At the r2SCAN meta-GGA level, Pb3Sn3STe5 (space group Pmmm) (-0.75% uniaxial strain along [001]) shows a maximum distance from Te to its first-shell neighbors of 3.267 Å and an average Poisson strain of 0.208 %.
According to r2SCAN meta-GGA, PdPtTe4 (space group P2_1/c, #14) (under uniaxial strain of +2.4% in the [001] direction) has a maximum distance from Te to its first-shell neighbors of 3.068 Å and an average Poisson strain of -0.908 %.
According to PBE+D3(BJ), Bi4Sb2Te9 (space group C2/m, #12) (under uniaxial strain of -1.5% in the [010] direction) has a maximum distance from Te to its first-shell neighbors of 3.235 Å and an average Poisson strain of 0.494 %.
According to rVV10, SnHgSeTe (space group Pm) (+0.8% biaxial strain in the (100) plane) has a maximum distance from Te to its first-shell neighbors of 3.410 Å and a strain perpendicular to the (100) plane of -0.822 %.
At the PBE+D3(BJ) level, VMo2TiTe8 (space group Pm, #6) (under biaxial strain of -2.4% in the (001) plane) shows a maximum distance from Te to its first-shell neighbors of 2.807 Å.
According to rev-vdW-DF2, FeTe (space group Cmme, #67) (under biaxial strain of +1.2% in the (001) plane) has a maximum distance from Te to its first-shell neighbors of 2.535 Å and a strain perpendicular to the (001) plane of -0.887 %.
According to PBE+D3(BJ), HfTe5 (space group Cmcm, #63) (under biaxial strain of +2% in the (010) plane) has a maximum distance from Te to its first-shell neighbors of 3.563 Å and a strain perpendicular to the (010) plane of -0.584 %.
According to GGA-PBEsol, HgCd2MgTe4 (space group Cm, #8) (under uniaxial strain of +1.2% in the [001] direction) has a maximum distance from Te to its first-shell neighbors of 2.828 Å and an average Poisson strain of -0.401 %.
At the GGA-PBEsol level, SnPb4S2Te3 (space group C2/m, #12) (under biaxial strain of -0.5% in the (001) plane) shows a maximum distance from Te to its first-shell neighbors of 3.264 Å and a strain perpendicular to the (001) plane of 0.307 %.
According to r2SCAN meta-GGA, Sn4Ge2Se3Te3 (space group P2/m, #10) (at 2 GPa) has a maximum distance from Te to its first-shell neighbors of 3.051 Å and a relative volume variation of -3.611 %.
At the rev-vdW-DF2 level, WMo3Te8 (space group Pmm2) (+2% uniaxial strain along [001]) shows a maximum distance from Te to its first-shell neighbors of 2.750 Å and an average Poisson strain of -0.413 %.
At the r2SCAN meta-GGA level, ordered InTe0.5S0.5 (space group Ima2, #46) (at 2 GPa) shows a maximum distance from Te to its first-shell neighbors of 2.808 Å and a relative volume variation of -6.806 %.
At the GGA-PBEsol level, Cd2Mg2SeTe3 (space group Fmm2, #42) (under biaxial strain of +1.6% in the (001) plane) shows a maximum distance from Te to its first-shell neighbors of 2.827 Å and a strain perpendicular to the (001) plane of -2.330 %.
At the GGA-PBE level, Ag2InGaTe4 (space group Ama2) (-2% biaxial strain in the (001) plane) shows a maximum distance from Te to its first-shell neighbors of 3.000 Å and a strain perpendicular to the (001) plane of 2.685 %.
At the PBE+D3(BJ) level, Sb2Te3 (space group Pnma, #62) (under uniaxial strain of +1.2% in the [001] direction) shows a maximum distance from Te to its first-shell neighbors of 3.296 Å and an average Poisson strain of -0.457 %.
According to GGA-PBEsol, ordered Cd0.75Hg0.25Te (space group Cm, #8) (under biaxial strain of +2% in the (100) plane) has a maximum distance from Te to its first-shell neighbors of 2.849 Å and a strain perpendicular to the (100) plane of -1.638 %.
According to GGA-PBEsol, Zn6Cd2S6TeSe (space group Pm, #6) (under biaxial strain of +3% in the (100) plane) has a maximum distance from Te to its first-shell neighbors of 2.631 Å and a strain perpendicular to the (100) plane of -2.479 %.
At the r²SCAN+rVV10 level, ordered MoS0.5Te1.5 (space group Imm2, #44) (under biaxial strain of +0.5% in the (010) plane) shows a maximum distance from Te to its first-shell neighbors of 2.742 Å and a strain perpendicular to the (010) plane of -0.272 %.
At the r2SCAN meta-GGA level, Ge2Sb2Te5 (space group Cm, #8) (under biaxial strain of +3.6% in the (100) plane) (remark: doubtful) shows a maximum distance from Te to its first-shell neighbors of 3.471 Å.
According to GGA-PBE, Sn8S2Se3Te3 (space group Pmm2) (+2% biaxial strain in the (010) plane) has a maximum distance from Te to its first-shell neighbors of 3.496 Å and a strain perpendicular to the (010) plane of -1.246 %.
At the rev-vdW-DF2 level, MoTeO6 (space group Pmn21) (-2% biaxial strain in the (010) plane) shows a maximum distance from Te to its first-shell neighbors of 1.980 Å and a strain perpendicular to the (010) plane of 2.659 %.
According to rev-vdW-DF2, Ge2TeSe (space group Pmc21) (-3.6% uniaxial strain along [100]) has a maximum distance from Te to its first-shell neighbors of 2.827 Å and an average Poisson strain of 1.565 %.
According to DFT-LDA, Pt2S2SeTe (space group Cm, #8) (under uniaxial strain of -2% in the [100] direction) has a maximum distance from Te to its first-shell neighbors of 2.637 Å and an average Poisson strain of 0.429 %.
At the GGA-PBEsol level, α-GeTe (space group R3m) (-1.6% biaxial strain in the (10-10) plane) (remark: doubtful) shows a maximum distance from Te to its first-shell neighbors of 3.118 Å and a strain perpendicular to the (10-10) plane of 2.266 %.
According to PBE+D3(BJ), ordered WSe1.25Te0.75 (space group Cm, #8) (under uniaxial strain of +0.75% in the [001] direction) has a maximum distance from Te to its first-shell neighbors of 2.729 Å and an average Poisson strain of -0.125 %.
At the r²SCAN+rVV10 level, ordered GeSe0.75Te0.25 (space group Pm, #6) (under biaxial strain of -3.6% in the (001) plane) shows a maximum distance from Te to its first-shell neighbors of 2.797 Å and a strain perpendicular to the (001) plane of 1.709 %.
According to GGA-PBEsol, Zn2MgSeTe2 (space group Imm2, #44) (under biaxial strain of -0.8% in the (001) plane) has a maximum distance from Te to its first-shell neighbors of 2.753 Å and a strain perpendicular to the (001) plane of 0.975 %.
At the GGA-PBEsol level, FeCoTe2 (space group Imm2) (-1.2% biaxial strain in the (001) plane) shows a maximum distance from Te to its first-shell neighbors of 2.655 Å and a strain perpendicular to the (001) plane of 0.992 %.
According to DFT-LDA, GeSc2Se2Te2 (space group Imm2, #44) (-3% biaxial strain in (001), no Poisson relaxation) (remark: doubtful) has a maximum distance from Te to its first-shell neighbors of 2.903 Å.
According to PBE+D3(BJ), VInTe4 (space group P2/m, #10) (under biaxial strain of +1.5% in the (001) plane) has a maximum distance from Te to its first-shell neighbors of 2.962 Å and a strain perpendicular to the (001) plane of -1.096 %.
According to GGA-PBE, AuLiTe (space group Fddd, #70) (under uniaxial strain of -3% in the [010] direction) has a maximum distance from Te to its first-shell neighbors of 2.962 Å and an average Poisson strain of 1.351 %.
According to rev-vdW-DF2, MgGeTe3 (space group Pm, #6) (under biaxial strain of -2.4% in the (001) plane) has a maximum distance from Te to its first-shell neighbors of 3.107 Å and a strain perpendicular to the (001) plane of 2.119 %.